{"compound": "Ag2 Ca1 Se4", "space_group": "I4_1/a", "method": "GGA-PBEsol", "remark": "doubtful: the average over energy may be far from the value at the Fermi level itself, and can even change the other way", "mean density of states in a window of roughly ±0.4 eV centred on EF [states/eV per atom]": 0.309}
{"compound": "ordered HgCuAs0.75P0.25", "space_group": "I4mm", "method": "vdW-DF3-opt2", "mean density of states in a window of roughly ±0.4 eV centred on EF [states/eV per atom]": 0.360}
{"compound": "Al5 Ga1 N5 P1", "space_group": "P3m1", "system": "+3% biaxial strain in the (0001) plane", "method": "MGGAC", "mean density of states in a window of roughly ±0.4 eV centred on EF [states/eV per atom]": 0.018}
{"compound": "Cd3 Mn1 O4", "space_group": "Pmmm", "method": "r²SCAN", "mean density of states in a window of roughly ±0.4 eV centred on EF [states/eV per atom]": 0.087, "largest local magnetic moment (spin contribution) [μB]": 4.383}